DFT results

| Compound | Symmetry | Functional | Result |
|---|---|---|---|
| Ni3FeTe4 | P-43m, No. 215 | r2SCAN meta-GGA | N(EF) with SOC 0.64 per eV per atom |
| GdNb6Cl18 | R-3, No. 148 | r2SCAN+rVV10 | minimum niobium–chlorine bond distance d_min 2.44 angstrom; minimum gadolinium–chlorine bond distance d_min 2.67 angstrom |